| Compound | System | Theory | Remark | Shortest bond from adsorbate C to surface As [Å] | Largest change in C-O bond length on adsorption [Å] |
|---|---|---|---|---|---|
| CO adsorbed on As-S dimer-terminated GaAs(100)-(2×2) | coverage 0.78 per nm², intact | r2SCAN+rVV10 | a bond of the surface opens | 1.86 | 0.020 |